Simulation summary

| compound | symmetry | functional | volume per atom [A^3/atom] |
|---|---|---|---|
| TlCd4O5 | I4/m, no. 87 | DFT (PBEsol) | 13 |
| Ba6Sn2NBr | P21/c, no. 14 | DFT (r2SCAN) | 39 |
| Li2Ti3Pt2CuAl3 | Imm2 | B3LYP | 15 |
| Zn3TeSe2 | Imm2, no. 44 | DFT (r2SCAN) | 25 |
| HfTiO4 | I41/amd | DFT (r2SCAN) | 12 |
| InMoO2 | R-3m, no. 166 | r²SCAN+U | 15 |
| Sr7LaBi6Br2 | Cm | r²SCAN+rVV10 | 37 |
| SrAl2As2 | P63/mmc, no. 194 | DFT (r2SCAN) | 25 |
| Cd5P2I4 | C222, no. 21 | r²SCAN+rVV10 | 34 |
| LaSiP2F | Pca21, no. 29 | DFT (r2SCAN) | 20 |
| CaNiSn3 | I4mm, no. 107 | DFT (r2SCAN) | 24 |
| Ca2Lu3N4 | P-3m1, no. 164 | DFT (r2SCAN) | 16 |
| Sc5Se6 | C2/m, no. 12 | DFT (r2SCAN) | 22 |
| Mn6Al5Si6 | I4mm, no. 107 | r²SCAN+rVV10 | 12 |
| NiIr2 | Pnma, no. 62 | DFT (r2SCAN) | 13 |
| Ba4PbBi5 | C2/m, no. 12 | r²SCAN+rVV10 | 38 |